Simulation summary

At the hybrid DFT (HSE06) level, the (110) surface of MgPtCuIn in F-43m (9.0 Å film) (remark: doubtful: it includes the strain energy of another functional's geometry) shows a surface energy of 0.96 J/m2.
At the DFT-LDA level, the Zn2Ca3Si4(0 1 0) surface in C2/m (thickness t = 4.1 Å) shows a computed band gap of 0.00 eV.
At the DFT (r2SCAN) level, SnZnTaMg in P-1 shows a computed band gap of 0.00 eV.
At the DFT-LDA level, Pt2Ni3Cu2Al7 in Amm2 shows a density of states within about 0.4 eV of the Fermi level of 0.268 states/eV per atom.
At the vdW-DF-C09 level, CuLaS2 in Pnma (remark: doubtful: it includes the strain energy of another functional's geometry) shows a formation energy of -1.51 eV/atom.
According to DFT (r2SCAN), Al15Ag2NiTi3 in Cm has a density of 4.079 g/cm³, a mean distance to the nearest neighbour of 2.714 Å, a lattice constant a of 5.019 Å, a lattice constant b of 8.696 Å, a lattice constant c of 15.44 Å and a β of the conventional cell of 96.27 °.
According to HSEsol, a neutral Ga-site vacancy (VGa) (site 2 of 3) in ordered In0.625Ga0.375Se0.5S0.5 in P3m1 (supercell size: 48 atoms) has a net spin moment of the cell of 1 μB and a largest spin moment on one atom of 0.107 μB.
According to DFT (r2SCAN), neutral Te on the Zr site (TeZr) in a sheet of ZrTeS4 (supercell size: 36 atoms) has an electron affinity of 4.79 eV.